## NaSbTeO6 [P42nm]
r2SCAN+rVV10 results
magnetic moment per atom: 0.00 μ_B/atom

## PbSb3OSe4F [C2/m, No. 12]
HSE06+D3 results
magnetic moment per atom: 0.00 μ_B/atom

## YAsSe [Cmce, No. 64]
r²SCAN results
magnetic moment per atom: 0.00 μ_B/atom

## Ba2TaNbO6 [Fm-3m, No. 225]
r2SCAN+rVV10 results
magnetic moment per atom: 0.00 μ_B/atom

## CuAl4As3TeSe [Imm2, No. 44]
r²SCAN results
magnetic moment per atom: 0.00 μ_B/atom

## baddeleyite-type NbON [P21/c]
HSE results
magnetic moment per atom: 0.00 μ_B/atom

## LaMnBiO [P4/nmm, No. 129]
HSE results
magnetic moment per atom: 0.00 μ_B/atom

## LiBO2 [P21]
r²SCAN results
magnetic moment per atom: 0.00 μ_B/atom

## Zr3Os4Al [R-3m, No. 166]
r²SCAN results
magnetic moment per atom: 0.00 μ_B/atom

## LiCaCuSiS4 [P21/c, No. 14]
r²SCAN results
magnetic moment per atom: 0.00 μ_B/atom

## Ca2Mg(CO3)3 [P212121, No. 19]
r²SCAN results
magnetic moment per atom: 0.00 μ_B/atom

## PbCu2SiTe4 [I-42m, No. 121]
r²SCAN results
magnetic moment per atom: 0.00 μ_B/atom